First-principles data

HSE06 run on ordered SnGe0.5Si1.5N4 in Cm, substitutional C on the N site (C_N) (site 1 of 6), 1 in every 16 substituted finished: theoretical largest eigenvalue gap in the neighborhood of the Fermi level = 1.188 eV, theoretical energy gap between occupied and unoccupied states = 0.635 eV, total spin moment per cell = 1 Bohr magnetons, largest local magnetic moment (spin contribution) = 0.302 Bohr magnetons
HSE06+D3(BJ) run on Te4O9 in R-3, Pb substituting for Te (6-fold site), 1 in 8 finished: theoretical largest eigenvalue gap in the neighborhood of the Fermi level = 2.002 eV, theoretical energy gap between occupied and unoccupied states = 0.353 eV, total spin moment per cell = 2 Bohr magnetons, largest local magnetic moment (spin contribution) = 0.215 Bohr magnetons
HISS run on Ac2O3 in P-3m1 finished: theoretical largest eigenvalue gap in the neighborhood of the Fermi level = 5.717 eV, theoretical energy gap between occupied and unoccupied states = 5.717 eV
HSE06 run on melilite-type K2CoV2O7, substitutional N on the O site (N_O) (next to 2 V), 1 in every 14 substituted finished: theoretical largest eigenvalue gap in the neighborhood of the Fermi level = 2.216 eV, theoretical energy gap between occupied and unoccupied states = 0.032 eV, total spin moment per cell = 7 Bohr magnetons, largest local magnetic moment (spin contribution) = 2.813 Bohr magnetons
HSE06 run on K3H2GeNO3 in P-1 finished: theoretical largest eigenvalue gap in the neighborhood of the Fermi level = 4.891 eV, theoretical energy gap between occupied and unoccupied states = 4.891 eV
HSE06 run on AgCrTiS4 in P2 finished: theoretical largest eigenvalue gap in the neighborhood of the Fermi level = 1.026 eV, theoretical energy gap between occupied and unoccupied states = 1.026 eV, largest local magnetic moment (spin contribution) = 2.936 Bohr magnetons
DD-r²SCANH run on MgBe2S3 in Cc, substitutional Se on the S site (Se_S) (next to 2 Be), 1 in every 18 substituted finished: theoretical largest eigenvalue gap in the neighborhood of the Fermi level = 4.685 eV, theoretical energy gap between occupied and unoccupied states = 4.685 eV
r²SCAN+SOC run on ordered Ge0.1875Si0.8125 in P1, substitutional Al on the Ge site (Al_Ge) (site 1 of 2), 1 in every 6 substituted finished: theoretical largest eigenvalue gap in the neighborhood of the Fermi level = 0.604 eV, theoretical energy gap between occupied and unoccupied states = 0.000 eV
r²SCAN run on AgBC4N4 in P-43m, Al substituting for N, 1 in 16 finished: theoretical largest eigenvalue gap in the neighborhood of the Fermi level = 1.995 eV, theoretical energy gap between occupied and unoccupied states = 1.995 eV
revPBE0 run on scheelite-type SrMoO4 in I41/a, substitutional Al on the Mo site (Al_Mo), 1 in every 4 substituted finished: theoretical largest eigenvalue gap in the neighborhood of the Fermi level = 2.189 eV, theoretical energy gap between occupied and unoccupied states = 1.739 eV, total spin moment per cell = 3 Bohr magnetons, largest local magnetic moment (spin contribution) = 0.607 Bohr magnetons
HSE06 run on ordered Sn0.5Ge0.25Si0.25O2 in P2/m, neutral antisite Si on the Sn sublattice (Si_Sn), 48-site supercell finished: theoretical largest eigenvalue gap in the neighborhood of the Fermi level = 3.210 eV, theoretical energy gap between occupied and unoccupied states = 3.210 eV
r²SCAN run on Cd3ZnS4 in R3m, neutral Zn interstitial, 32-atom cell finished: theoretical largest eigenvalue gap in the neighborhood of the Fermi level = 0.790 eV, theoretical energy gap between occupied and unoccupied states = 0.190 eV